Calculated properties

When a (20-23) slab of NiAs-type titanium monoantimonide in P63/mmc is calculated with DFT-r2SCAN, the surface energy γ is 1.11 J m-2.
We ran DFT-r2SCAN on a (10-10) slab of langasite-type CTGS and found that its surface energy γ is 1.03 J m-2.